Computed values

1. Li8SnPbO8 (space group No. 38), fixed Li8SnGeO8 cell: PBEsol reciprocal of the direction-averaged inverse hole effective mass 1.185 m_e
2. VS2 (space group No. 136), [001]–[110] shear strain: +2.25%: OFR2 density of electronic states g(E) within roughly 0.2 eV on either side of the Fermi level 0.844 states/eV per atom, E_strained − E_unstrained 1.906 meV atom⁻¹, shear stress 1.623 GPa